First-principles data

## single Ru adatom on a free-standing pristine 1H-TaS₂ monolayer
rev-vdW-DF2 results
remark: the same calculation in r2SCAN+rVV10 missed its lab check
binding energy (at its deepest site, against the free atom, positive if bound): 6.06 eV
energy relative to the free atom (at the transition state for passing through): -3.18 eV
energy relative to bulk Ru (at its deepest site): 1.11 eV
energy relative to bulk Ru (at the transition state for passing through): 3.98 eV

## one Ti atom on free-standing monolayer 1H-WSe2 with a vacancy of one W and three of its Se neighbours (cut from the upper face)
HSE06+rVV10 on r2SCAN+rVV10 geometries results
remark: the same calculation in r2SCAN+rVV10 missed its lab check
binding energy (at its deepest site, against the free atom, positive if bound): 6.43 eV
energy relative to the free atom (at the transition state for passing through): -6.31 eV
energy relative to an adatom on the pristine sheet (at its deepest site): -5.06 eV
energy relative to an adatom on the pristine sheet (at the transition state for passing through): -4.95 eV

## single Na atom on suspended single-layer 1T-PtS₂ with one V_S in the top face
r2SCAN+rVV10 results
remark: this method missed its lab check
binding energy (at its deepest site, against the free atom, positive if bound): 2.67 eV
energy relative to the free atom (at the transition state for passing through): 0.72 eV
energy relative to bulk Na (at its deepest site): -1.54 eV
energy relative to bulk Na (at the transition state for passing through): 1.85 eV
energy relative to an adatom on the pristine sheet (at its deepest site): -0.77 eV
energy relative to an adatom on the pristine sheet (at the transition state for passing through): 2.63 eV

## isolated Ag atom on a suspended pristine 1T-HfSe₂ monolayer
r2SCAN+rVV10 results
remark: this method missed its lab check
binding energy (at its deepest site, against the free atom, positive if bound): 1.50 eV
energy relative to bulk Ag (at its deepest site): 1.67 eV

## one In atom on suspended single-layer 1H-MoSe₂ with a vacancy cluster of one Mo plus three nearest-neighbour Se atoms, cut from the top face
rev-vdW-DF2 on r2SCAN+rVV10 geometries results
remark: the same calculation in r2SCAN+rVV10 missed its lab check
binding energy (at its deepest site, against the free atom, positive if bound): 2.46 eV
energy relative to the free atom (at the transition state for passing through): -1.99 eV
energy relative to an adatom on the pristine sheet (at its deepest site): -1.40 eV
energy relative to an adatom on the pristine sheet (at the transition state for passing through): -0.92 eV

## one Cr atom on free-standing pristine graphene, at 4% biaxial tension
RPBE on r2SCAN+rVV10 geometries results
remark: the same calculation in r2SCAN+rVV10 missed its lab check
binding energy (at its deepest site, against the free atom, positive if bound): 0.14 eV
energy relative to the free atom (at the transition state for passing through): 6.25 eV

## copper (space group Fm3̄m, No. 225), substitutional-interstitial Mg-B pair (Mg on the Cu site), 108-site supercell, 2.27 Å apart, sharing 4 host neighbours, B beside 5 Cu
PBEsol on rescaled r2SCAN geometries results
remark: not checked against measurements; the lone B has another site of nearly the same energy
binding energy (positive if they attract): -0.290 eV

## molybdenum (space group Im3̄m, No. 229), substitutional-interstitial Ti-H pair (Ti on the Mo site), 108-site supercell, 2.81 Å apart, sharing 2 host neighbours, H beside 4 Mo
RPBE on rescaled r2SCAN geometries results
remark: not checked against measurements
binding energy (positive if they attract): 0.087 eV

## Cd adatom on free-standing DV-graphene with 4 rim C atoms exchanged for O
rev-vdW-DF2 on r2SCAN+rVV10 geometries results
remark: the same calculation in r2SCAN+rVV10 missed its lab check
binding energy (at its deepest site, against the free atom, positive if bound): 0.14 eV
energy relative to the free atom (at the transition state for passing through): 2.77 eV
energy relative to an adatom on the pristine sheet (at its deepest site): 0.00 eV
energy relative to an adatom on the pristine sheet (at the transition state for passing through): 2.91 eV

## one Ni atom on free-standing single-layer trigonal-prismatic (1H) MoS₂ with one top-face S vacancy, at 6% biaxial tensile strain
RPBE on r2SCAN+rVV10 geometries results
remark: the same calculation in r2SCAN+rVV10 missed its lab check
binding energy (at its deepest site, against the free atom, positive if bound): 4.16 eV
energy relative to the free atom (at the transition state for passing through): -2.66 eV
energy relative to an adatom on the pristine sheet (at its deepest site): -1.30 eV
energy relative to an adatom on the pristine sheet (at the transition state for passing through): 0.20 eV

## copper dialuminide (space group I4/mcm, No. 140), substitutional-interstitial Ti-C pair (Ti on the Al site), θ phase structure, 96-site supercell, 2.07 Å apart, sharing 3 host neighbours, C beside 4 Al
DFT-r2SCAN results
remark: not checked against measurements; the interaction reaches far, so further shells and periodic images may matter; may not be converged with the k-mesh
binding energy (positive if they attract): 0.104 eV

## aluminum (space group Fm3̄m, No. 225), defect pair of ruthenium and off-center fluorine, each replacing one aluminum atom,, 108-site supercell
PBEsol on rescaled r2SCAN geometries results
remark: the same calculation in r2SCAN missed its lab check on indium's pairs in Cu and Ag; takes r2SCAN's k-mesh correction, which is too large for this functional; may include binding to the vacancy beside F; may not be converged with the k-mesh
binding energy (of the most stable configuration found, positive if they attract): 0.195 eV

## single Pd atom on suspended single-layer 1T-HfSe₂ with one V_Se in the top face
HSE06+rVV10 on r2SCAN+rVV10 geometries results
remark: the same calculation in r2SCAN+rVV10 missed its lab check
binding energy (at its deepest site, against the free atom, positive if bound): 4.86 eV
energy relative to the free atom (at the transition state for passing through): -2.98 eV
energy relative to an adatom on the pristine sheet (at its deepest site): -1.61 eV
energy relative to an adatom on the pristine sheet (at the transition state for passing through): 0.26 eV

## one Au atom on substrate-free monolayer 1H-WSe₂ with one vacant W site
rev-vdW-DF2 on r2SCAN+rVV10 geometries results
remark: the same calculation in r2SCAN+rVV10 missed its lab check
binding energy (at its deepest site, against the free atom, positive if bound): 3.22 eV
energy relative to the free atom (at the transition state for passing through): -3.17 eV
energy relative to an adatom on the pristine sheet (at its deepest site): -2.36 eV
energy relative to an adatom on the pristine sheet (at the transition state for passing through): -2.30 eV

## one Re atom on free-standing monolayer h-BN with a four-atom hole (one N and its three neighbours)
rev-vdW-DF2 on r2SCAN+rVV10 geometries results
remark: the same calculation in r2SCAN+rVV10 missed its lab check; a second code binds it more weakly
binding energy (at its deepest site, against the free atom, positive if bound): 9.38 eV

## one Hf atom on free-standing graphene with a divacancy rebuilt as three pentagons and three heptagons
rev-vdW-DF2 on r2SCAN+rVV10 geometries results
remark: the same calculation in r2SCAN+rVV10 missed its lab check
binding energy (at its deepest site, against the free atom, positive if bound): 3.70 eV
energy relative to the free atom (at the transition state for passing through): -0.29 eV
energy relative to an adatom on the pristine sheet (at its deepest site): -2.08 eV
energy relative to an adatom on the pristine sheet (at the transition state for passing through): 1.33 eV

## one Zn atom on free-standing monolayer 1H-MoS2 with a 21.8° tilt boundary of pentagons and heptagons, with S-S bonds
rev-vdW-DF2 on r2SCAN+rVV10 geometries results
remark: the same calculation in r2SCAN+rVV10 missed its lab check
binding energy (at its deepest site, against the free atom, positive if bound): 0.46 eV
energy relative to an adatom on the pristine sheet (at its deepest site): -0.30 eV

## free-standing monolayer h-BN with a four-atom hole (one N and its three neighbours) whose 6 rim atoms are O-substituted, plus one adsorbed Ga atom
rev-vdW-DF2 on r2SCAN+rVV10 geometries results
remark: the same calculation in r2SCAN+rVV10 missed its lab check
binding energy (at its deepest site, against the free atom, positive if bound): 0.40 eV
energy relative to the free atom (at the transition state for passing through): 0.04 eV
energy relative to an adatom on the pristine sheet (at its deepest site): -0.09 eV
energy relative to an adatom on the pristine sheet (at the transition state for passing through): 0.35 eV

## isolated Al atom on a suspended pristine 1T-PtSe₂ monolayer
r2SCAN+rVV10 results
remark: this method missed its lab check; may not be converged
binding energy (at its deepest site, against the free atom, positive if bound): 4.18 eV
energy relative to the free atom (at the transition state for passing through): -1.92 eV
energy relative to bulk Al (at its deepest site): -0.45 eV
energy relative to bulk Al (at the transition state for passing through): 1.82 eV

## one Cu atom on substrate-free monolayer 1H-WS₂ with one vacant W site
rev-vdW-DF2 on r2SCAN+rVV10 geometries results
remark: the same calculation in r2SCAN+rVV10 missed its lab check
binding energy (at its deepest site, against the free atom, positive if bound): 4.52 eV
energy relative to the free atom (at the transition state for passing through): -4.45 eV
energy relative to an adatom on the pristine sheet (at its deepest site): -3.41 eV
energy relative to an adatom on the pristine sheet (at the transition state for passing through): -3.34 eV

## one Sr atom on free-standing monolayer h-BN with a single N vacancy
r2SCAN+rVV10 results
remark: this method missed its lab check
binding energy (at its deepest site, against the free atom, positive if bound): 1.42 eV
energy relative to the free atom (at the transition state for passing through): 4.63 eV
energy relative to bulk Sr (at its deepest site): 0.56 eV
energy relative to bulk Sr (at the transition state for passing through): 6.61 eV
energy relative to an adatom on the pristine sheet (at its deepest site): -1.20 eV
energy relative to an adatom on the pristine sheet (at the transition state for passing through): 4.85 eV

## one Pd atom on free-standing pristine monolayer 1H-WSe2
r2SCAN+rVV10 results
remark: this method missed its lab check
binding energy (at its deepest site, against the free atom, positive if bound): 2.26 eV
energy relative to the free atom (at the transition state for passing through): 1.55 eV
energy relative to bulk Pd (at its deepest site): 2.18 eV
energy relative to bulk Pd (at the transition state for passing through): 5.98 eV

## one Nb atom on free-standing monolayer 1H-MoSe2 with one Mo vacancy
RPBE on r2SCAN+rVV10 geometries results
remark: the same calculation in r2SCAN+rVV10 missed its lab check
binding energy (at its deepest site, against the free atom, positive if bound): 12.41 eV
energy relative to an adatom on the pristine sheet (at its deepest site): -10.71 eV

## single Ti atom on S-deficient freestanding monolayer 1H-MoS₂, two neighbouring S atoms removed from the top surface
rev-vdW-DF2 on r2SCAN+rVV10 geometries results
remark: the same calculation in r2SCAN+rVV10 missed its lab check
binding energy (at its deepest site, against the free atom, positive if bound): 5.69 eV
energy relative to the free atom (at the transition state for passing through): -2.64 eV
energy relative to an adatom on the pristine sheet (at its deepest site): -2.97 eV
energy relative to an adatom on the pristine sheet (at the transition state for passing through): 0.08 eV